NiPt3Si4 (Pm) / optB86b-vdW (remark: doubtful: it includes the strain energy of another functional's geometry) / mixing enthalpy with respect to Pnma NiSi and Pnma PtSi -1.094 meV atom⁻¹